Computed values

Formula	Case	Theory	Remark	Result
hydroxylated α-quartz SiO₂(0001) (9.7 geminal silanols/nm²)	etch step (*O)2SiF2 + CH2F2(g) → (*O)SiF3 + *OCH2F (CH2F2 breaking the Si-O back bond), 1.44 nm² surface cell	transition-state theory on r²SCAN+rVV10	this method missed its lab check on barriers; a lower path may exist	log10 of the reaction rate per free site in s⁻¹ from the gas phase at 1 Torr and 25 °C -43.8; log10 of the reaction rate per free site in s⁻¹ from the gas phase at 1 Torr and 250 °C -24.7; log10 of the reaction rate per free site in s⁻¹ from the gas phase at 1 Torr and 600 °C -14.3; base-10 logarithm of the first-order rate constant in s⁻¹ for reaction of the adsorbed reactant at 25 °C -39.3; base-10 logarithm of the first-order rate constant in s⁻¹ for reaction of the adsorbed reactant at 250 °C -17.9; base-10 logarithm of the first-order rate constant in s⁻¹ for reaction of the adsorbed reactant at 600 °C -6.4
clean Si(001)-2×1 with rebonded SB steps	reaction Ge2H6(g) → Ge2H5* + H* (dissociative adsorption) at two neighbouring rebonded atoms at a step's foot (bare Si and bare Si), 4.73 nm² cell	transition-state theory on rev-vdW-DF2//r²SCAN+rVV10	r2SCAN+rVV10 missed its lab check on barriers; the steps were kept buckled, though a level form with spins is lower in some methods	log10 of the reaction rate per free site in s⁻¹ from the gas at 1 Torr and 800 °C 4.1; log10 of the reaction rate per free site in s⁻¹ from the gas at 1 Torr and 1000 °C 3.7